Computed values

## Zr2RuPt3Si4 (P-4m2), neutral Pt vacancy (5-fold site), 30-atom cell, from the pure elements
PET-OMat-S (machine-learned potential) results
energy of formation: 2.82 eV